First-principles data

indium gallium aluminum nitride InGa<sub>3</sub>Al<sub>2</sub>N<sub>6</sub> (space group Pmm2) | r²SCAN | V/N 11.7 Å^3/atom
tantalum silicide Ta<sub>2</sub>Si (space group I4/mcm), under uniaxial strain of +2.4% in the [100] direction | LDA (remark: without LO-TO splitting) | highest Γ-point phonon frequency 455 cm-1
intermetallic VPd (space group P2/m) | SevenNet-l3i5 (machine-learned potential) | V/N 14.1 Å^3/atom
hafnium vanadium tantalum carbide HfV<sub>2</sub>TaC<sub>4</sub> (space group Pmm2) | r²SCAN | density of states within about 0.2 eV of the Fermi energy 0.393 states/eV per atom